LaZn2PN4(102) surface [I-42m] (outermost layer N, subsurface N and LaZn2P, from the bulk band edges) was studied in HSE06, where its electron affinity (EA) equals 1.57 eV. The (20-1) surface of Sr2GeF8 [C2/m] (ending in F over F and Sr, from the bulk band edges) was studied in HSE06, where its electron affinity (EA) equals 3.04 eV. alpha-trilithium hexahydroaluminate(01-12) surface (outermost layer LiH2, subsurface Li, from the bulk band edges) was studied in HSE06, where its electron affinity (EA) equals 0.78 eV. Within HSE06, the (011) surface of MgSn2F6 [P21/c] (ending in F over Sn, from the bulk band edges) is found to have an electron affinity (EA) of 2.54 eV.